Computed values

DFT (r2SCAN) run on As1 Nb2 Zr1 [Cmcm] finished: number of electrons in occupied 4d states per Zr atom = 3.0, centroid of the occupied Zr 4d PDOS (EF = 0) = -1.74 eV, number of electrons in occupied 4d states per Nb atom = 4.3, centroid of the occupied Nb 4d PDOS (EF = 0) = -1.95 eV, number of electrons in occupied 4s states per As atom = 1.4, centroid of the occupied As 4s PDOS (EF = 0) = -12.24 eV
DFT (r2SCAN) run on In1 Pd1 Sm1 [P-62m] finished: number of electrons in occupied 5p states per In atom = 2.2, centroid of the occupied In 5p PDOS (EF = 0) = -2.21 eV
DFT (r2SCAN) run on H1 Ho1 Te1 [P-6m2] finished: number of electrons in occupied 5d states per Ho atom = 2.1, number of electrons in occupied 1s states per H atom = 1.2, occupied H 1s band center relative to the valence band maximum = -3.61 eV, number of electrons in occupied 5s states per Te atom = 1.6, occupied Te 5s band center relative to the valence band maximum = -11.02 eV, number of electrons in occupied 5p states per Te atom = 4.4
DFT (r2SCAN) run on Ir1 O6 Ti1 Y1 [C2/c] finished: number of electrons in occupied 2p states per O atom = 4.9, occupied O 2p band center relative to the valence band maximum = -3.67 eV
DFT (r2SCAN) run on KIn(BF4)2 [P-3] finished: number of electrons in occupied 3p states per K atom = 6.0, occupied K 3p band center relative to the valence band maximum = -11.31 eV, number of electrons in occupied 5s states per In atom = 1.9, occupied In 5s band center relative to the valence band maximum = -0.50 eV, number of electrons in occupied 5p states per In atom = 0.3, occupied In 5p band center relative to the valence band maximum = -4.13 eV
r²SCAN+rVV10 run on Rb2Np2PuSe6 [C2/m] finished: number of electrons in occupied 4p states per Rb atom = 6.0, centroid of the occupied Rb 4p PDOS (EF = 0) = -11.36 eV, number of electrons in occupied 6d states per Np atom = 2.0, number of electrons in occupied 5f states per Np atom = 4.1, centroid of the occupied Np 5f PDOS (EF = 0) = -0.78 eV, number of electrons in occupied 6d states per Pu atom = 2.2
DFT (r2SCAN) run on Nb1 Sn2 Ti5 [I4/mmm] finished: number of electrons in occupied 5p states per Sn atom = 3.1, centroid of the occupied Sn 5p PDOS (EF = 0) = -3.04 eV
r²SCAN+rVV10 run on La6Sb2As3Se [C2/m] finished: number of electrons in occupied 5d states per La atom = 1.9, number of electrons in occupied 4f states per La atom = 0.2, centroid of the occupied La 4f PDOS (EF = 0) = -1.91 eV, number of electrons in occupied 5s states per Sb atom = 1.5, centroid of the occupied Sb 5s PDOS (EF = 0) = -8.87 eV, number of electrons in occupied 5p states per Sb atom = 3.7
DFT (r2SCAN) run on Al4 Cr2 Sc1 [I4/mmm] finished: number of electrons in occupied 3d states per Sc atom = 2.0, centroid of the occupied Sc 3d PDOS (EF = 0) = -1.79 eV, number of electrons in occupied 3d states per Cr atom = 5.1, centroid of the occupied Cr 3d PDOS (EF = 0) = -2.53 eV, number of electrons in occupied 3p states per Al atom = 2.4, centroid of the occupied Al 3p PDOS (EF = 0) = -3.56 eV
DFT (r2SCAN) run on Mn6 Pr1 Sn6 [Immm] finished: number of electrons in occupied 5d states per Pr atom = 2.6, centroid of the occupied Pr 5d PDOS (EF = 0) = -2.48 eV, number of electrons in occupied 3d states per Mn atom = 5.6, centroid of the occupied Mn 3d PDOS (EF = 0) = -3.01 eV, number of electrons in occupied 5s states per Sn atom = 1.5, centroid of the occupied Sn 5s PDOS (EF = 0) = -7.67 eV
DFT (r2SCAN) run on CaCN2 [R-3m] finished: number of electrons in occupied 2p states per C atom = 1.9, occupied C 2p band center relative to the valence band maximum = -4.67 eV, number of electrons in occupied 2p states per N atom = 4.2, occupied N 2p band center relative to the valence band maximum = -3.04 eV
DFT (r2SCAN) run on F7 Fr3 Se1 [P4/mbm] finished: number of electrons in occupied 4p states per Se atom = 1.7, occupied Se 4p band center relative to the valence band maximum = -6.42 eV, number of electrons in occupied 2p states per F atom = 5.6, occupied F 2p band center relative to the valence band maximum = -2.91 eV
r²SCAN+rVV10 run on Pa1 Sb2 Se6 Tl2 [C2/m] finished: number of electrons in occupied 5s states per Sb atom = 1.9, occupied Sb 5s band center relative to the valence band maximum = -8.97 eV, number of electrons in occupied 5p states per Sb atom = 2.3, number of electrons in occupied 4p states per Se atom = 4.5, occupied Se 4p band center relative to the valence band maximum = -3.27 eV
DFT (r2SCAN) run on Br1 Cu6 Lu1 O8 [Fm-3m] finished: number of electrons in occupied 4p states per Br atom = 5.7, centroid of the occupied Br 4p PDOS (EF = 0) = -2.39 eV, number of electrons in occupied 2p states per O atom = 5.0, centroid of the occupied O 2p PDOS (EF = 0) = -4.14 eV
DFT (r2SCAN) run on Au2 Mn1 Zn8 [Immm] finished: number of electrons in occupied 3d states per Mn atom = 5.9, centroid of the occupied Mn 3d PDOS (EF = 0) = -2.93 eV, number of electrons in occupied 5d states per Au atom = 9.8, centroid of the occupied Au 5d PDOS (EF = 0) = -5.46 eV, number of electrons in occupied 3d states per Zn atom = 10, centroid of the occupied Zn 3d PDOS (EF = 0) = -7.79 eV
DFT (r2SCAN) run on ThSn2 [Cmcm] finished: number of electrons in occupied 5p states per Sn atom = 2.6, centroid of the occupied Sn 5p PDOS (EF = 0) = -2.40 eV
DFT (r2SCAN) run on Ca2 O9 Si3 Sr1 [P-1] finished: number of electrons in occupied 3p states per Si atom = 0.9, occupied Si 3p band center relative to the valence band maximum = -4.14 eV, number of electrons in occupied 2p states per O atom = 5.2, occupied O 2p band center relative to the valence band maximum = -2.34 eV
DFT (r2SCAN) run on La8NiRuRh2 [P2/m] finished: number of electrons in occupied 4d states per Ru atom = 7.4, centroid of the occupied Ru 4d PDOS (EF = 0) = -2.21 eV, number of electrons in occupied 4d states per Rh atom = 8.3, centroid of the occupied Rh 4d PDOS (EF = 0) = -2.95 eV
DFT (r2SCAN) run on B2 Mn2 Sc1 [I4/mmm] finished: number of electrons in occupied 3d states per Sc atom = 1.9, centroid of the occupied Sc 3d PDOS (EF = 0) = -2.63 eV, number of electrons in occupied 3d states per Mn atom = 5.7, centroid of the occupied Mn 3d PDOS (EF = 0) = -2.73 eV, number of electrons in occupied 2p states per B atom = 2.8, centroid of the occupied B 2p PDOS (EF = 0) = -3.30 eV
r²SCAN+rVV10 run on Ca1 Cl8 Rb6 [R-3] finished: number of electrons in occupied 4p states per Rb atom = 6.0, occupied Rb 4p band center relative to the valence band maximum = -8.51 eV, number of electrons in occupied 3p states per Cl atom = 5.8, occupied Cl 3p band center relative to the valence band maximum = -0.74 eV
DFT (r2SCAN) run on Ca6Pt2O [P21/c] finished: number of electrons in occupied 5d states per Pt atom = 9.5, centroid of the occupied Pt 5d PDOS (EF = 0) = -3.02 eV, number of electrons in occupied 2p states per O atom = 5.4, centroid of the occupied O 2p PDOS (EF = 0) = -4.67 eV
DFT (r2SCAN) run on Ca2 F8 Ga1 In1 [P2/m] finished: number of electrons in occupied 5s states per In atom = 1.8, occupied In 5s band center relative to the valence band maximum = -1.54 eV, number of electrons in occupied 5p states per In atom = 0.4, occupied In 5p band center relative to the valence band maximum = -5.12 eV, number of electrons in occupied 4s states per Ga atom = 0.4, occupied Ga 4s band center relative to the valence band maximum = -8.59 eV
DFT (r2SCAN) run on Al3 In1 Sr2 Zn4 [P-4m2] finished: number of electrons in occupied 3p states per Al atom = 3.1, centroid of the occupied Al 3p PDOS (EF = 0) = -2.28 eV
DFT (r2SCAN) run on Ge1 La2 S5 [Pbam] finished: number of electrons in occupied 5d states per La atom = 1.8, number of electrons in occupied 4f states per La atom = 0.2, centroid of the occupied La 4f PDOS (EF = 0) = -2.09 eV, number of electrons in occupied 4s states per Ge atom = 1.3, centroid of the occupied Ge 4s PDOS (EF = 0) = -9.15 eV, number of electrons in occupied 4p states per Ge atom = 2.1